First-principles data

- SnGeSi₂O₈ [Cmmm]: DFT (PBEsol) volume 9.3 Å³ per atom
- CuPt-ordered GaAlAs2 [R3m]: GFN1-xTB (tight binding) volume 22.8 Å³ per atom
- TaRu2 [Cmmm]: DFT (PBEsol) volume 14.7 Å³ per atom
- SnAg₂MgS₄ [I4̄]: vdW-DF3-opt2 volume 23.7 Å³ per atom
- CoGe2 [Cmce], +1.5% biaxial strain in the (001) plane: hybrid DFT (HSE06) volume 14.2 Å³ per atom
- ordered Ta₀.₅Nb₀.₅P [Pmm2]: DFT (r2SCAN) volume 15.8 Å³ per atom
- YScGa [P4/nmm]: vdW-DF-cx volume 23.3 Å³ per atom
- B₄P₂AsSb [Pmm2], at 10 GPa: DFT (r2SCAN) volume 12.8 Å³ per atom
- As₄TeSe₃Cl₄ [P1]: PET-OMat-S+D3(BJ) (machine-learned potential) volume 25.0 Å³ per atom
- Cu₂SrO₂ [I4₁/amd], -1% uniaxial strain along [001]: PET-OMAD-S (machine-learned potential) volume 14.3 Å³ per atom
- Ga2AlBP4 [Amm2], -3% uniaxial strain along [010]: GFN1-xTB (tight binding) volume 19.3 Å³ per atom
- PdPtYLa [F4̄3m]: SCAN volume 22.5 Å³ per atom